Crystal  System  Theory  Remark  Result
clean Si(001)-2×1  band of the scissor of NH2 bonded to Si (one mode per cell) at the reacting site after the step NH3(g) → NH2* + H* (at the two atoms of one dimer (bare Si and bare Si)), 2.4 nm² cell  PBEsol  not checked against measurements; the product may have lower forms  infrared intensity (per cell, field normal to the surface) 42 km/mol
gas-phase reaction GeH3F → GeH2 + HF  -  r2SCAN-D4//PBE0-D3(BJ)  not checked against measurements  reaction enthalpy at 298 K 218.7 kJ/mol
near-interfacial V_O in an amorphous SiO2/InGaZnO4 bilayer, both layers amorphous  interface 1, depth 5.4 Å into a-InGaZnO4, CN(Ga) = 2, CN(In) = 1, CN(Zn) = 1  HISS  one site in one model; one charge is only metastable; the glass itself may hold the carrier; not converged with the cell's size; a lower structure may be missing; the same calculation in HSE06 missed its lab check  transition level above valence band of amorphous InGaZnO4 (+2/0) 3.91 eV
the gas-phase dissociative ionization e⁻ + C2F5CN → CF2CF2CN⁺ + F + 2 e⁻  parent molecule: pentafluoropropionitrile  CCSD(T)//ωB97X-D3(BJ)  -  thermochemical threshold energy at 0 K 14.76 eV